| formula | space group | system | method | remark | result |
|---|---|---|---|---|---|
| MnPd | P4/mmm | at 12 GPa | r²SCAN | not the ground state; doubtful: it relaxed to a cell whose proportions differ from the given one's by over 8% | magnetization M 2.27 μB per atom |
| Cs2Li2RhO4 | Immm | +2% biaxial strain in the (001) plane | PET-OMat-S (machine-learned potential) | - | E_strained − E_unstrained 4.989 meV atom⁻¹; average in-plane stress (tensile positive) 2.213 GPa |